| formula | space group | system | functional | result |
|---|---|---|---|---|
| bismuth nickel oxide Bi2NiO4 | P21/c | - | r²SCAN+rVV10 | bulk modulus 56 GPa |
| rubidium strontium chloride RbSrCl3 | Pnma | - | r2SCAN | magnetic moment 0.00 μB per atom |
| cesium lead telluride Cs2PbTe2 | Ibam | (211) facet | r2SCAN | surface energy σ 0.15 J m⁻² |
| LuGaO3 | P63cm | (11-20) surface | r2SCAN | surface energy σ 1.03 J m⁻² |